RPBE//r²SCAN+rVV10 gives the reaction Al(dmae)2* + F* + Hdmae(g) → Al(dmae)3* + HF(g) (dmae = 2-dimethylaminoethoxide) at a top Al atom (originally bonded to 6 F) on α-AlF3(01-12) at its sixfold site (1.92 nm² cell) (remark: not checked against measurements; a state may be metastable; crowded by its periodic images) a ligand-uptake reaction energy of 1.18 eV.
rev-vdW-DF2 gives the band of the symmetric S-H stretch of hydrogen-bonded SH2 bonded to Zn (one mode per cell) at the reacting site after the step S-H* + MoO2Cl2 → S-MoO2Cl* + HCl on zinc-blende ZnS(110) with 1 ML of H2S (one per surface Zn), one-third dissociated into SH and H (supercell cross-section 1.2 nm²) (remark: the product may have lower forms) a harmonic vibrational frequency of 2277 cm-1.
PBEsol ΔSCF on r²SCAN geometries predicts that an iridium substitutional on gallium (Ir_Ga) in gallium nitride (GaN) (charge +2, atom: N with 1 Ir at 1.93 Å and 3 Ga at 2.02 Å, 1.9 Å from the defect) (remark: such values missed their lab check; less sure, as charge may have moved towards the hole) has an E_B(N 1s) − E_B(N 1s, perfect crystal) of 1.64 eV.
optB88-vdW//rev-vdW-DF2 predicts that Co(tmeda)Cl2* + SiCl3* → Co(tmeda)Cl* + SiCl4* on Co/Si-terminated CoSi2(110) (tmeda: tetramethylethylenediamine) (remark: the same calculation in rev-vdW-DF2 missed its lab check; a lower minimum lies just before the saddle; only an estimate, as no saddle converged; further bonds break past the saddle; the top lies below the separated reactants or products) has an E_act vs. separately adsorbed reactants of 0.19 eV.
optB88-vdW//rev-vdW-DF2 predicts that the reaction N(CH3)2* → CH3NCH2* + H* on Al/Ru-terminated RuAl(110) (remark: the same calculation in rev-vdW-DF2 missed its lab check) has a forward barrier E_a,fwd, referenced to the adsorbed reactant of 0.36 eV.
LDA on r²SCAN+rVV10 geometries gives a free-standing (001) slab of polar orthorhombic (Pca21) ZrO2 with 6 cation layers (polar axis ∥ c, per 1×2 cell of 53 Å²: 2 OH⁻ on the positive face, 2 H⁺ on the negative face, 1 Mg-for-Zr substitutions, 1 O vacancy, with Mg in the surface cation layer at the positive end of the polarization) (remark: the same calculation in r2SCAN+rVV10 missed its lab check; the doped film is only metastable; includes a lasting rearrangement of the host; the doped film is only metastable with the dopants in the middle; includes a rearrangement of a face with the dopants in the middle) a dopant segregation energy referenced to the mid-film site, negative when segregation is favored of -0.162 eV per Mg.
CCSD(T)//ωB97X-D3(BJ) predicts that the gas-phase dissociative electron attachment e⁻ + Ni(EtCp)H → Ni(EtCp)⁻ + H (remark: not checked against measurements; a ground state's spin is unsure) has an E_th (thermochemical, 0 K) of 2.13 eV.
r2SCAN gives an O atom (bonded to 3 In and 1 Ga; 3.26 Å from the defect) at an O vacancy holding two H (charge +2; as one H on metal and a hydroxyl; the missing O was bonded to 2 In and 1 Ga; nearest metals Ga at 1.9 Å, In at 2.3 Å, In at 2.4 Å, In at 3.4 Å and Ga at 3.5 Å) in indium gallium oxide (amorphous, 1 In per 2 Ga) (remark: not checked against measurements; a learned potential made the glass; includes a lasting rearrangement of the glass; without the cell's charged background, about 0.2 eV higher per unit of positive charge; with the core hole its sign may differ) an initial-state contribution to the O 1s binding energy shift from the average over O atoms in the defect-free film of 0.22 eV and an O 1s binding energy shift in the initial-state approximation, relative to the same atom without the defect of 0.00 eV.
collision-limit rate theory on PBE0-D3(BJ)//ωB97X-D3(BJ) gives the metathesis reaction Ta(CH3O)5 + Al(CH3)3 → Ta(CH3O)4(CH3) + Al(CH3O)(CH3)2 in the gas phase (remark: not checked against measurements; no saddle was found, and the real rate may be far lower; the pair may be trapped as a complex) a base-10 logarithm of an upper limit to the limiting high-pressure rate constant k_∞ in cm³ molecule⁻¹ s⁻¹ at 100 °C of -9.7, a base-10 logarithm of an upper limit to the limiting high-pressure rate constant k_∞ in cm³ molecule⁻¹ s⁻¹ at 200 °C of -9.6, a base-10 logarithm of an upper limit to the limiting high-pressure rate constant k_∞ in cm³ molecule⁻¹ s⁻¹ at 300 °C of -9.6 and a base-10 logarithm of an upper limit to the limiting high-pressure rate constant k_∞ in cm³ molecule⁻¹ s⁻¹ at 400 °C of -9.5.
HISS predicts that a gold substitutional on titanium (Au_Ti) in rutile titanium dioxide (space group P4_2/mnm, No. 136) (μ_tot(q = -2) = 1 μB, μ_tot(q = -3) = 0 μB, q = -2 in a metastable atomic configuration) (remark: depends on the cell's size; the host also self-traps holes; a lower state was found; such values missed their lab check) has a vertical luminescence energy for valence-band hole capture, initial defect charge -3 of 2.41 eV and an optical ionization energy (vertical) for hole detrapping from charge -2 of 4.07 eV.
r2SCAN predicts that an O atom (bonded to 1 In, 1 Ga and 1 Zn; to 1 In, 1 Ga and 2 Zn without the defect; 2.72 Å from the defect) at interstitial H (charge +1; as a hydroxyl; nearest metals Zn at 2.5 Å, In at 2.5 Å, Ga at 2.7 Å, In at 2.7 Å and In at 2.9 Å) in amorphous multicomponent oxide with In, Ga and Zn cations in a mole ratio of 2:1:1 (remark: not checked against measurements; a learned potential made the glass; includes a lasting rearrangement of the glass; without the cell's charged background, about 0.2 eV higher per unit of positive charge; with the core hole its sign may differ) has an initial-state contribution to the O 1s binding energy shift from the average over O atoms in the defect-free film of -0.36 eV and an O 1s binding energy shift in the initial-state approximation, relative to the same atom without the defect of -0.39 eV.
r²SCAN with HSE06 band edges predicts that a bismuth substitutional on gallium (Bi_Ga) in ordered Ga0.75Al0.25P (space group P-43m, No. 215) (ordered compound, μ_i set to the pure elements) (remark: not checked against measurements) has an E_form (E_F at midgap) of 3.07 eV and a q minimizing the formation energy E_f(q) at E_F = E_g/2 above the VBM of 0.00 e.
r2SCAN predicts that the gallium–nitrogen complex (Ga_Hf–N_O) in ordered Hf0.5Zr0.5O2 (space group Pc, No. 7) (ferroelectric orthorhombic phase with alternating (001) planes of Hf and Zr, q = +2, at the O site neighboring 2 Hf at 2.12–2.24 Å and 2 Zr at 2.15–2.26 Å) (remark: such values missed their lab check) has an initial-state ΔE_B(O 1s), defective minus perfect crystal, for a single atom 3.3 Å from the defect centre (lower signed value of 2 site types there) of 0.35 eV, an initial-state O 1s core-level binding energy shift relative to the pristine crystal for an atom 3.3 Å from the defect center (higher value of 2 inequivalent site types at that distance) of 0.48 eV, an initial-state O 1s core-level shift ΔE_B with respect to the perfect crystal for the atom at 3.4 Å from the defect centre of 0.16 eV and an initial-state O 1s core-level shift ΔE_B with respect to the perfect crystal for the atom at 4.8 Å from the defect centre of 0.47 eV.
HSE06 (relaxed in HSE06) predicts that amorphous gallium zinc oxide (5:1 Ga:Zn) with one O replaced by F (at the oxygen site whose three bonds to gallium measured 1.84, 1.92 and 1.96 Å before defect formation) (remark: a learned potential made the glass; not checked against measurements; one site in one model) has a Fermi level, counted upwards from the conduction band minimum, at which the ion takes two electrons and parts into a neutral O vacancy and a distant ion (charge +1) of 0.25 eV.
rev-vdW-DF2 gives an ordered monolayer of the alcohol C10H5F17O (R-OH → RO* + ½ H2, R = 1H,1H,2H,2H-perfluorodecyl) on pristine (0001) facet of Co (2.72 × 10¹⁴ molecules/cm², 1 per cell) a number of gauche defects in the chains of 0 per cell, an average number of bonds to the surface of 3 per molecule and an average length of the bonds between the molecule's oxygen and surface cobalt of 1.99 Å.
transition-state theory on HSE06-D3(BJ)//r²SCAN+rVV10 with a ωB97M-V cluster correction predicts that the etch step (*O)2SiF2 + HF(g) + H2O(g) → (*O)SiF3 + *OH + H2O(g) (HF breaking the Si-O back bond, with H2O as the proton's relay; once the site has reacted with 2 HF) on dehydroxylated α-quartz SiO2(0001) with siloxane bridges (supercell cross-section 1.44 nm²) (remark: r2SCAN+rVV10 missed its lab check on barriers; the products lie above the transition state) has a log10 of the rate constant in s⁻¹ for reaction from the adsorbed state at 25 °C of 3.8, a log10 of the rate constant in s⁻¹ for reaction from the adsorbed state at 250 °C of 6.4 and a log10 of the rate constant in s⁻¹ for reaction from the adsorbed state at 600 °C of 7.8.
HSE06//r²SCAN+rVV10 predicts that single-atom Zn on monolayer h-BN (remark: the same calculation in r2SCAN+rVV10 missed its lab check on barriers; a barrier under about 0.01 eV isn't resolved) has a lowest hopping diffusion barrier of 0.003 eV.
r2SCAN gives interstitial chromium (Cr_i) in fluorite calcium fluoride (ground-state configuration along the migration path) (remark: an unsure charge correction; not checked against measurements) a relaxation volume at charge +3, Fermi level at the top of the valence band of 33.4 Å3 and a relaxation volume in charge state +3 with the Fermi level at the conduction band minimum of 65.6 Å3.
ωB97M-V/C-PCM//B3LYP-D4 gives the aqueous cleavage of the Si-B bond of SiF3-BH3⁻ (a cluster model of boron-doped silicon) by HF (extra explicit waters: 3, etchant: 1 M, mechanism: associative) (remark: this method missed its lab check; in ωB97M-V/SMD it lies below a neighboring minimum, so is no barrier from that side) a Gibbs energy of activation for TS1 measured from the separated reactants (Si-F formation and H transfer, 25 °C) of 85.3 kJ mol⁻¹.
r²SCAN on PBEsol geometries predicts that F randomly substituted for N in hafnium nitride (HfN) (space group Fm-3m, No. 225) (c = 12.0/100 per lattice site, or 24% relative to N sites only) (remark: the lattice partly rebuilt itself on relaxing; a cell changed shape, which a film might not allow) has an estimated relative weight of Hf states in the Fermi-level PDOS of 87 %, an estimated relative weight of N states in the Fermi-level PDOS of 11 % and an estimated relative weight of F states in the Fermi-level PDOS of 2 %.
r2SCAN predicts that Au interstitial at the Lomer dislocation in silicon (Si) (space group Fd-3m, No. 227) (Burgers vector 1/2⟨110⟩, line along ⟨110⟩, glide plane (001), core structure: 5/7 ring, one defect per 15.4 Å of line) (remark: this method missed its lab check; the crystal between the cell's cores is strongly sheared) has a defect–dislocation interaction energy, attraction counted as positive, Fermi energy 0.21 eV above the valence band edge of 1.86 eV and a defect–dislocation interaction energy, attraction counted as positive, Fermi energy 0.54 eV above the valence band edge of 2.15 eV.
r2SCAN predicts that Rh migration by the interstitial mechanism in TiTaN2 (space group I41/amd) (an ordered alloy) has a Bader charge on Rh in the most stable configuration of -0.18 e, a local magnetic moment on Rh in the most stable configuration of 0 μ_B, a relaxation volume Ω_rel of the lowest-energy state of 24.2 Å3, a nearest rhodium-nitrogen separation in the lowest-energy state of 1.98 Å and a nearest rhodium-titanium separation in the lowest-energy state of 2.19 Å.
ωB97X-D3(BJ) predicts that the gas-phase oxidative addition Mo(EtCp)2 + H2 → MoH2(EtCp)2 has a ΔS_rxn at 298 K and 1 bar of -140.0 J/(mol K) and a zero-point energy correction to the reaction enthalpy of 23.1 kJ mol⁻¹.
r²SCAN-D4//ωB97X-D3(BJ) gives the gas-phase protolysis TaH3Cp2 + CH3CH2OH → TaH2(CH3CH2O)Cp2 + H2 (remark: the same calculation in ωB97M-V missed its lab check on transition metals' reaction enthalpies) a reaction enthalpy ΔH_r (298 K) of -31.1 kJ mol⁻¹.
r²SCAN+rVV10 predicts that a single Ta adatom at an A step (with a square microfacet) of Au(111) (remark: the adatom is metastable, as it's lower once it enters or rearranges the surface) has a distance to the closest Au atom at the foot of the step of 2.58 Å, a net Bader charge at the bottom of the step of 1.47 e and an absolute Hirshfeld spin moment at the foot of the step of 0.81 μ_B.
one-shot HSE06 on r²SCAN+rVV10 orbitals and geometries predicts that a free-standing (001) slab of polar orthorhombic (Pca21) Hf0.5Zr0.5O2 with 6 cation layers (polar axis c, Hf and Zr in alternate planes, 1×2 cell, with 2 × (OH⁻ added on the positive face and H⁺ added on the negative face), doped with 1 Y for Hf and 1 interstitial H per 53 Å² cell, dopants in the outermost cation layer at the polarization's positive face) (remark: not checked against measurements; includes a lasting rearrangement of the host) has an Y substitution energy, bixbyite Y2O3 and H2O in, monoclinic HfO2 out of -1.076 eV per Y.
r²SCAN+rVV10 predicts that the ligand transfer F* + HCl → Cl* + HF, which hands Cl to a top Sc atom (originally bonded to 6 F) on ScF3(100) at its sixfold site (1.62 nm² cell) has a zero-point correction to the activation barrier from the adsorbed state of -0.01 eV, a zero-point vibrational energy correction to the TS energy, with separated reactants as the zero of energy of 0.04 eV, a zero-point correction to the adsorption energy before reaction of 0.06 eV and a ZPVE correction to ΔE_rxn (separated products relative to separated reactants) of 0.05 eV.
LAK on r²SCAN geometries gives an O atom (bonded to 2 In and 2 Ga; to 2 In and 1 Ga without the defect; 2.80 Å from the defect) at an O vacancy holding two H (charge 0; as two H on metals; the missing O was bonded to 2 Ga and 1 Zn; nearest metals Ga at 1.7 Å, Zn at 2.6 Å, Ga at 2.6 Å, Ga at 3.1 Å and Ga at 3.1 Å) in amorphous multicomponent oxide with In, Ga and Zn cations in a mole ratio of 1:2:1 (remark: such values missed their lab check; a learned potential made the glass; includes a lasting rearrangement of the glass) a nuclear quadrupole coupling constant C_Q of ¹⁷O of 2.41 MHz.
RPBE//r²SCAN+rVV10 gives the etch step NF3(g) → 2 F (each on 1 Al) + NF (on 2 Al and 2 O), with the surface's Al-O formed, and Al-O parted (NF3 breaking its N-F bond) on bare a-Al2O3 (supercell cross-section 1.11 nm²) (remark: not checked against measurements; one patch of a glass that a learned potential made) a ΔE‡ relative to the adsorbed reactants of 0.00 eV, a TS energy relative to isolated reactants of 0.02 eV and a reverse activation barrier of 3.27 eV.
LAK with a full core hole on r²SCAN geometries gives an O atom (neighbours Ga at 2.01 Å (which has 4 O), Zn at 2.05 Å (4 O), Zn at 2.06 Å (4 O), In at 2.23 Å (6 O); 2.28 Å from the defect) at an O vacancy (charge +2; the missing O was bonded to 2 Ga and 2 Zn; nearest metals Ga at 1.7 Å, Zn at 2.1 Å, Ga at 2.5 Å, Zn at 2.7 Å and Ga at 3.1 Å) in amorphous InGaZnO4 of low density (4.75 g/cm³) (remark: such values missed their lab check; a learned potential made the glass; includes a lasting rearrangement of the glass) an oxygen K-edge absorption threshold shift ΔE relative to the same atom in the absence of the defect of 0.41 eV and an O K-edge absorption centroid shift relative to the same atom without the defect of -0.40 eV.
HSE06 gives Ge on Si's site near the interface of SiO2 on Si0.75Ge0.25(110) strained to Si (interface 1, depth 5.0 Å into a-SiO2, 4 oxygen neighbors) (remark: one site in one model) a total spin magnetic moment (q = 0) of 0.00 μ_B, a length of the shortest bond formed by the Ge atom, with O, charge state 0 of 1.711 Å and an IAO charge on the germanium atom (q = 0) of 1.75 e.
r²SCAN + defect scattering theory predicts that interstitial N next to a vacancy of Si in HfSi2 (space group Cmcm) (vacancy on the 4c Si site whose nearest neighbor is Si at 2.58 Å, in a hole beside the vacant site) (remark: not checked against measurements) has a Tr(Δρ_0)/(3c) (c → 0) of 75.0 μΩ cm per at.%, a specific residual resistivity along the a axis (dilute limit) of 67.3 μΩ cm per at.%, a b-axis residual resistivity per atomic percent in the dilute limit of 130 μΩ cm per at.% and an out-of-plane (c-axis) residual resistivity per at.%, dilute limit of 27.8 μΩ cm per at.%.